Simulation summary

With B2GP-PLYP-D3(BJ)//ωB97X-D3(BJ), we obtain for the gas-phase dissociative electron attachment e⁻ + Ir(acac)(chd) → Ir(chd)⁻ + acac (acac: acetylacetonato, chd: 1,3-cyclohexadiene) (remark: not checked against measurements) a thermodynamic energy threshold E_thr at 0 K of 4.75 eV.

With PBE0-D3(BJ)//ωB97X-D3(BJ), we obtain for the gas-phase dissociative ionization e⁻ + 4-FC6H4NH2 → C6H5FN (SMILES [NH]c1ccc(F)cc1) + H⁺ + 2 e⁻ (parent molecule: 4-fluoroaniline) a thermodynamic energy threshold E_thr at 0 K of 17.35 eV.

With GGA-PBEsol, we obtain for vacancy-compensated P42/nmc ZrO₂ with 12.5 cation% La and 3.12% of the O sites empty (dopants filling adjacent cation layers in sequence, layer normal along c of the polar phase) (stress-free, Zr28La4O62 cell) (remark: not checked against measurements; the tetragonal cell is distorted, and is tetragonal only on average) a computed bandgap (counting any defect levels) of 3.7 eV.

With TASK on r²SCAN+rVV10 geometries, we obtain for a (001)-oriented SrRuO₃/P4mm-BaTiO₃/SrRuO₃ heterostructure with SrO-terminated electrodes under short-circuit boundary conditions (17 cation planes thick, ending in TiO2, cubic perovskite SrRuO3 strained to fit the film, abrupt single-domain model, with Al in place of all the outermost cations at its top interface, polarized toward the top interface) (remark: the same calculation in HSE06 missed its lab check; sensitive to spin) an n-type SBH (polarization away from the interface) of 1.57 eV, an electron barrier Φ_e at the interface with positive bound polarization charge of 1.66 eV, a Φ_p (P pointing away from the interface) of 1.05 eV and a hole barrier Φ_h at the interface with positive bound polarization charge of 0.96 eV.

With r²SCAN-D4//PBE0-D3(BJ), we obtain for the gas-phase reaction PH2(OH) → PH + H2O (remark: not checked against measurements; the products need a change of spin) a Δ‡H at 298 K (one step) of 260.6 kJ/mol.

With HSE, we obtain for O vacancy near the amorphous HfO₂/amorphous SiO₂ interface (1.2 Å into the amorphous HfO2 from interface 1, total charge +2, reaction: H in the O vacancy + H on a nearby anion → the vacancy + H2) (remark: one path at one site in one model; an end point may not be fully relaxed; may include a change elsewhere in the stack; not checked against measurements) a reverse activation energy of 0.89 eV.

Calculations on interstitial O in amorphous In-Ga-Zn oxide (In:Ga:Zn = 10:1:1) (at a site where it rests at charge 0 as a peroxide ion, with O bonded to Zn at 2.10 Å, In at 2.28 Å, and O bonded to In at 2.18 Å, In at 2.19 Å, In at 2.37 Å) with r²SCAN (remark: a learned potential made the glass; not checked against measurements, and a related check on crystals missed; a single hole may be bound too weakly; one site in one model; includes a lasting rearrangement of the glass) yield a (0/-) acceptor level below the conduction band of 0.02 eV, a (-/2-) double acceptor level below the conduction band of 0.57 eV, a (0/-) acceptor level above the valence band of 1.08 eV and a (-/2-) double acceptor level above the valence band of 0.53 eV.

With r²SCAN ΔSCF on r²SCAN+rVV10 geometries, we obtain for a surface Al atom (bonded to 3 N, and to Cl of the adsorbate; 0.1 Å below the adsorbate-free surface's top heavy atom; one of 2 alike) beside intact adsorbed SiH2Cl2 on clean AlN(101̄0) (coverage 1.08 per nm²) (remark: its lab check passed, but had no case like this; at best metastable, as a reacted form is lower) an Al 2p3/2 relative binding energy (substrate line set to zero) of 0.74 eV, an Al 2p3/2 XPS shift due to initial-state effects, measured from the substrate's own peak of 0.62 eV and an Al 2p3/2 final-state shift vs. the substrate line of 0.12 eV.

Calculations on the Mn_Ta–V_Ta pair in bcc Ta (in the lowest form on its migration path) with GGA-PBEsol (remark: this method missed its lab check) yield a relaxation volume of -15.5 Å^3.

Calculations on the Hᵢ defect in diamond cubic Si (charge +1, no free-carrier scattering, 1e20 defects/cm³) with PBEsol (partly with r²SCAN force constants) + T-matrix and Boltzmann transport (remark: the same calculation in r2SCAN missed its lab check on dopants that give free carriers; rough, as an atom is too loosely held to be harmonic; rough, as it relaxed to another structure than r2SCAN's; that move may be an artifact of one k-point; rough, as its distortion may be an artifact of one k-point) yield a lattice thermal conductivity reduction at 300 K of 30 % and an increase in thermal resistivity at 300 K of 3.2 m K/kW.

With PBE0-D3(BJ)//ωB97X-D3(BJ), we obtain for gas-phase dissociative attachment (e + P(OH)₃ → OH⁻ + P(OH)₂) (remark: not checked against measurements) a thermodynamic energy threshold E_thr at 0 K of 2.75 eV.

With r²SCAN+rVV10, we obtain for Al₀.₆₇Sc₀.₃₃N:Mg,Ti (8.33 and 8.33 cat%, respectively), layered hexagonal structure with the layers fixed flat (stress-free, one quasi-random Al24Sc16Ti4Mg4N48 cell) an effective coordination number (ECN) of Mg of 4.8, an average bond length of Mg of 2.119 Å, an effective coordination number (ECN) of N of 4.5 and an average bond length of N of 2.030 Å.

Calculations on the reaction Mo(C6H6)2 → C12H11Mo* + H* (by C-H scission, on the surface's metal atoms) at a full inhibitor layer of bis(dimethylamino)dimethylsilane (bound by SiMe2(NMe2)2 → SiC4H12N* + C2H6N*; 1.1 per nm²), less one molecule per cell, on clean TiN(100) (1.78 nm² cell, gas at 10 Pa) with transition-state theory on rev-vdW-DF2//r²SCAN+rVV10 (remark: not checked against measurements; a structure isn't fully relaxed; assumes that the H is carried off; its electronic state is in doubt; with estimated vibrations) yield a log10 of the site-normalised net rate (s⁻¹) at 150 °C, parallel reactions not considered of -9.1, a log10 of the site-normalised net rate (s⁻¹) at 250 °C, parallel reactions not considered of -7.3 and a log10 of the site-normalised net rate (s⁻¹) at 350 °C, parallel reactions not considered of -6.1.

With PBEsol on rescaled r²SCAN geometries (VASP), we obtain for zirconium replacing aluminum at the intrinsic stacking fault on the (111) plane in Al (Fm3̄m, no. 225) (remark: not checked against measurements; the reference site may not be converged) an E_seg at the site nearest the fault plane, negative for binding of -0.169 eV.

Calculations on anatase-phase TiO₂ ((100) film at -3% biaxial strain, space group Imma) with GGA-PBEsol (remark: not checked against measurements; its symmetry isn't settled; a negative frequency is imaginary) yield a frequency of the lowest optical mode at Γ in the 24-atom cell without LO-TO splitting of -13 cm^-1 and a maximum optical phonon frequency at Γ (24-atom cell, LO–TO splitting neglected) of 852 cm^-1.

With r²SCAN+rVV10, we obtain for the reaction HfCp2Me2 → C12H15Hf* + H* (by C-H scission; HfCp2Me2 = bis(cyclopentadienyl)dimethylhafnium) on bare Cu(111) (0.88 nm² cell) (remark: not checked against measurements) a reaction energy from the separated reactants to the adsorbed products, with the surface annealed of -0.82 eV.